DFT results

According to r2SCAN+U and HSE06, GeV2O6 (P-1) has a position of the strongest infrared absorption band of 351 cm⁻¹, a maximum IR mode intensity of 2268 km/mol, a combined IR intensity of all vibrational modes of 12525 km/mol and a maximum polar-mode LO frequency ω_LO of 888 cm⁻¹.
According to r2SCAN+rVV10 and r2SCAN, ScSiTe3 (P-31m) has a position of the strongest infrared absorption band of 183 cm⁻¹, a maximum IR mode intensity of 853 km/mol, a combined IR intensity of all vibrational modes of 1391 km/mol and a maximum polar-mode LO frequency ω_LO of 369 cm⁻¹.
According to r2SCAN+U and HSE06, BaFe2(P2O7)2 (C2/c) has a position of the strongest infrared absorption band of 1116 cm⁻¹, a maximum IR mode intensity of 2700 km/mol, a combined IR intensity of all vibrational modes of 19374 km/mol and a maximum polar-mode LO frequency ω_LO of 1244 cm⁻¹.
According to r2SCAN and HSE06, Cu2Zn3(SO4)2(OH)6·4H2O (P-1) has a position of the strongest infrared absorption band of 3271 cm⁻¹, a maximum IR mode intensity of 5737 km/mol, a combined IR intensity of all vibrational modes of 28965 km/mol and a maximum polar-mode LO frequency ω_LO of 3764 cm⁻¹.
At the r2SCAN+rVV10 and r2SCAN level, NH4BAsO4F (Cc) shows a position of the strongest infrared absorption band of 900 cm⁻¹, a maximum IR mode intensity of 1258 km/mol, a combined IR intensity of all vibrational modes of 8977 km/mol and a maximum polar-mode LO frequency ω_LO of 3497 cm⁻¹.
According to r2SCAN+rVV10 and r2SCAN, La2YIn3Te6 (C2/m) has a position of the strongest infrared absorption band of 113 cm⁻¹, a maximum IR mode intensity of 751 km/mol, a combined IR intensity of all vibrational modes of 2834 km/mol and a maximum polar-mode LO frequency ω_LO of 171 cm⁻¹.
At the r2SCAN+U and HSE06 level, YCr3(BO3)4 (yttrium chromium borate) (R32) shows a position of the strongest infrared absorption band of 1221 cm⁻¹, a maximum IR mode intensity of 8745 km/mol, a combined IR intensity of all vibrational modes of 20443 km/mol and a maximum polar-mode LO frequency ω_LO of 1449 cm⁻¹.
According to DFT (r2SCAN), Ga4SnS7 (Pc) has a position of the strongest infrared absorption band of 309 cm⁻¹, a maximum IR mode intensity of 450 km/mol, a combined IR intensity of all vibrational modes of 3763 km/mol and a maximum polar-mode LO frequency ω_LO of 408 cm⁻¹.
According to DFT (r2SCAN), YAsO3 (R3m) has a position of the strongest infrared absorption band of 587 cm⁻¹, a maximum IR mode intensity of 1997 km/mol, a combined IR intensity of all vibrational modes of 3409 km/mol and a maximum polar-mode LO frequency ω_LO of 749 cm⁻¹.
According to r2SCAN+rVV10 and r2SCAN, Sn2S3 (tin sesquisulfide) (P21/m) has a position of the strongest infrared absorption band of 200 cm⁻¹, a maximum IR mode intensity of 678 km/mol, a combined IR intensity of all vibrational modes of 2791 km/mol and a maximum polar-mode LO frequency ω_LO of 326 cm⁻¹.
At the DFT (r2SCAN) level, Mg3Ta2O8 (C2/c) shows a position of the strongest infrared absorption band of 438 cm⁻¹, a maximum IR mode intensity of 1115 km/mol, a combined IR intensity of all vibrational modes of 11188 km/mol and a maximum polar-mode LO frequency ω_LO of 841 cm⁻¹.
According to r2SCAN+rVV10 and r2SCAN, CsLuCdTe3 (Cmcm) has a position of the strongest infrared absorption band of 96 cm⁻¹, a maximum IR mode intensity of 236 km/mol, a combined IR intensity of all vibrational modes of 688 km/mol and a maximum polar-mode LO frequency ω_LO of 178 cm⁻¹.
According to DFT (r2SCAN), hexagonal lanthanum hydroxide has a position of the strongest infrared absorption band of 114 cm⁻¹, a maximum IR mode intensity of 1310 km/mol, a combined IR intensity of all vibrational modes of 2961 km/mol and a maximum polar-mode LO frequency ω_LO of 3799 cm⁻¹.
At the r2SCAN+rVV10 and r2SCAN level, Sr2MgSbAs (Cmc21) shows a position of the strongest infrared absorption band of 258 cm⁻¹, a maximum IR mode intensity of 247 km/mol, a combined IR intensity of all vibrational modes of 1275 km/mol and a maximum polar-mode LO frequency ω_LO of 280 cm⁻¹.
At the r2SCAN+U and HSE06 level, Fe2PdO5 (C2/c) shows a position of the strongest infrared absorption band of 535 cm⁻¹, a maximum IR mode intensity of 1015 km/mol, a combined IR intensity of all vibrational modes of 7536 km/mol and a maximum polar-mode LO frequency ω_LO of 750 cm⁻¹.
At the r2SCAN+U and HSE06 level, AgZnCo2F8 (Cmmm) shows a position of the strongest infrared absorption band of 395 cm⁻¹, a maximum IR mode intensity of 701 km/mol, a combined IR intensity of all vibrational modes of 2805 km/mol and a maximum polar-mode LO frequency ω_LO of 503 cm⁻¹.
According to r2SCAN and PBEsol+U, MnScAlS4 (Imma) has a position of the strongest infrared absorption band of 363 cm⁻¹, a maximum IR mode intensity of 813 km/mol, a combined IR intensity of all vibrational modes of 4693 km/mol and a maximum polar-mode LO frequency ω_LO of 460 cm⁻¹.
At the PBEsol+U level, Sr2Cu3O5 (Cmmm) shows a position of the strongest infrared absorption band of 512 cm⁻¹, a maximum IR mode intensity of 1605 km/mol, a combined IR intensity of all vibrational modes of 5751 km/mol and a maximum polar-mode LO frequency ω_LO of 628 cm⁻¹.
According to r2SCAN+rVV10 and r2SCAN, BaSiP2 (I-42d) has a position of the strongest infrared absorption band of 467 cm⁻¹, a maximum IR mode intensity of 1091 km/mol, a combined IR intensity of all vibrational modes of 2170 km/mol and a maximum polar-mode LO frequency ω_LO of 503 cm⁻¹.
According to r2SCAN+rVV10 and r2SCAN, Rb2P3 (Fmmm) has a position of the strongest infrared absorption band of 138 cm⁻¹, a maximum IR mode intensity of 105 km/mol, a combined IR intensity of all vibrational modes of 404 km/mol and a maximum polar-mode LO frequency ω_LO of 510 cm⁻¹.
According to DFT (r2SCAN), La6MgSn2S14 (P3) has a position of the strongest infrared absorption band of 231 cm⁻¹, a maximum IR mode intensity of 2391 km/mol, a combined IR intensity of all vibrational modes of 11278 km/mol and a maximum polar-mode LO frequency ω_LO of 404 cm⁻¹.
At the DFT (r2SCAN) level, BaCu3InS4 (Ama2) shows a position of the strongest infrared absorption band of 209 cm⁻¹, a maximum IR mode intensity of 419 km/mol, a combined IR intensity of all vibrational modes of 2015 km/mol and a maximum polar-mode LO frequency ω_LO of 344 cm⁻¹.
At the r2SCAN+U and HSE06 level, Pr2NiZrO6 (P21/c) shows a position of the strongest infrared absorption band of 365 cm⁻¹, a maximum IR mode intensity of 1307 km/mol, a combined IR intensity of all vibrational modes of 9490 km/mol and a maximum polar-mode LO frequency ω_LO of 651 cm⁻¹.
At the DFT (r2SCAN) level, orthorhombic lanthanum indate (Pnma) shows a position of the strongest infrared absorption band of 342 cm⁻¹, a maximum IR mode intensity of 718 km/mol, a combined IR intensity of all vibrational modes of 4158 km/mol and a maximum polar-mode LO frequency ω_LO of 609 cm⁻¹.